1. TiVGa5 in Pmc21, -1% biaxial strain in the (010) plane: PBE density of electronic states g(E) within roughly 0.4 eV on either side of the Fermi level 0.509 states/eV per atom, energy difference ΔE with respect to the unstrained lattice 2.628 meV atom⁻¹, direction-averaged in-plane stress σip (positive for tension) -2.483 GPa